{"compound": "SeTeTi", "system": "freestanding sheet", "method": "PBE", "⟨dNN⟩ [Å]": 2.649, "thickness between the outermost atoms [Å]": 3.384, "unit cell dimension a [Å]": 3.622, "mean distance d_avg of the 6 nearest atoms from the Ti site [Å]": 2.695}
{"compound": "C3Hf2V", "space_group": "P-3m1, trigonal", "method": "PBEsol", "enthalpy of formation [eV/atom]": -0.79}
{"compound": "N5Nb2Ru2Zr", "space_group": "Imm2, orthorhombic", "method": "MACE-MPA-0 (machine-learned potential)", "volume [Å³ per atom]": 10.9}
{"compound": "Na2MgSiO4", "space_group": "C2221", "method": "r2SCAN", "enthalpy of formation [eV/atom]": -2.71}
{"compound": "rock-salt TiN", "space_group": "Fm-3m", "system": "on the lattice of GaN", "method": "r2SCAN", "⟨dNN⟩ [Å]": 2.112, "mean distance d_avg of the 6 nearest atoms from the Ti site [Å]": 2.112}
{"compound": "AlGa6InP8", "space_group": "Pm, monoclinic", "system": "-0.8% [010] uniaxial strain", "method": "CHGNet 0.3.0+D3(BJ) (machine-learned potential)", "strain energy [meV per atom]": 0.183, "uniaxial stress (+ tensile, − compressive) [GPa]": -0.360}
{"compound": "MoNbTe4", "system": "freestanding sheet", "method": "rev-vdW-DF2", "N(E) within ~0.2 eV of EF [states/eV per atom]": 0.427}
{"compound": "AgLi7O4", "space_group": "R-3m, rhombohedral", "method": "PBEsol", "mh* (harmonic average over directions) [m0]": 1.988, "elastic constant C11 [GPa]": 84.56, "elastic constant C12 [GPa]": 50.07, "elastic constant C13 [GPa]": 35.04, "elastic constant C33 [GPa]": 86.07}